Simulation summary

Task: estimate the GGA-PBEsol result for the (100) surface of Sr2InAs2 (Cmc21) (8.6 Å film).
Answer: mean distance to the closest neighbouring atom 2.819 Å, z_max − z_min of the slab's atomic positions 7.588 Å and minimum distance between any two atoms 2.569 Å

Q: What does r²SCAN give for the (110) surface of La2AsSb (P4/mmm) (9.4 Å film)?
A: The mean distance to the closest neighbouring atom is 3.109 Å, the z_max − z_min of the slab's atomic positions is 6.641 Å and the minimum distance between any two atoms is 2.999 Å.